Simulation summary

We ran transition-state theory on HSE06-D3(BJ)//r2SCAN+rVV10 on the reaction [C2H3O2]* + AlMe2(OiPr) → Me* + [C2H3O2]AlMe(OiPr) (AlMe2(OiPr) = isopropoxodimethylaluminium) at a full inhibitor layer of acetic acid (bound by AcOH + OH* → C2H3O2* + H2O; 3.4 per nm²) on amorphous SiO<sub>2</sub> film surface with an areal OH density of 4.1/nm² (1.45 nm² supercell, gas pressure 10 Pa) (remark: not checked against measurements; an unconfirmed saddle; one patch of a glass that a learned potential made; the slab has a lower form; with estimated vibrations) and found that its log10(k/s⁻¹) from the adsorbed state at 250 °C is -4.0.

When the reaction [C6H6N]* + AlMe2(OiPr) → Me* + [C6H6N]AlMe(OiPr) (AlMe2(OiPr) = isopropoxodimethylaluminium) at a full inhibitor layer of aniline (bound by aniline + OH* → C6H6N* + H2O; 4.5 per nm²) on amorphous Al<sub>2</sub>O<sub>3</sub> film surface with an areal OH density of 7.2/nm² (1.11 nm² supercell, gas pressure 10 Pa) is calculated with transition-state theory on optB88-vdW//r2SCAN+rVV10 (remark: not checked against measurements; a higher saddle may lie on the way; an unconfirmed saddle; one patch of a glass that a learned potential made; the slab has a lower form; with estimated vibrations), the log10(k/s⁻¹) from the adsorbed state at 250 °C is -20.1.

When the reaction N-H* + Ru(EtCp)2 → N-Ru(EtCp)* + EtCpH (Ru(EtCp)2 = bis(ethylcyclopentadienyl)ruthenium) at a full inhibitor layer of butyltrihydroxysilane (bound by Si(nBu)(OH)3 + NH2* → SiC4H11O3* + NH3; 3.4 per nm²) on amorphous Si3N4 with 4.3 NH2 and 4.3 NH per nm² (1.16 nm² cell, gas at 10 Pa) is calculated with transition-state theory on HSE06-D3(BJ)//r2SCAN+rVV10 (remark: not checked against measurements; from a constrained structure, not a true saddle; its edge-sharing tetrahedra may be unusually reactive; one patch of a glass that a learned potential made; the slab has a lower form; with estimated vibrations), the log10(k/s⁻¹) from the adsorbed state at 250 °C is -50.2.